Within DFT-r2SCAN, the recoil ejection of HfCl from the surface of a-HfO2 carrying 6.7 OH nm⁻², 0.8 nm⁻² of which were then replaced by Cl (entire HfCl fragment knocked perpendicularly away from the surface, initially held by 6 Hf–O bonds with its Hf atom 2.19 Å lower than the highest atom, lateral cell area 1.19 nm², 0 K) (remark: a learned potential made the glass) is found to have a mean hafnium-oxygen bond length to the surface before the kick of 2.15 angstrom, a Hf-Cl bond length within the group before the kick of 2.50 angstrom, a Σq_Bader of the group before the kick of 1.89 e, a QTAIM charge of the kicked Hf atom prior to the kick of 2.61 e and an average net atomic charge (Bader) per O atom bonded to it before the recoil is applied of -1.31 e.

Within r2SCAN ΔSCF on r2SCAN+rVV10 geometries, an O atom (in C7H9O3Ru; bonded to O and C; one of 2 alike) of the adsorbed product of the step O-Ru(EtCp)* + O3 → O-Ru(EtCpO3)* (earlier: Ru(EtCp)(dmpd) binds at O-H and loses dmpd as Hdmpd; dmpd = 2,4-dimethylpentadienyl) on SiO2(101) (α-cristobalite, single SiOH: 4.9 nm⁻²) (adsorbate coverage of 0.61 per nm²) (remark: not checked against measurements; the product may have lower forms) is found to have an initial-state O 1s CLS vs O bonded to O in O3(g) of -0.89 eV.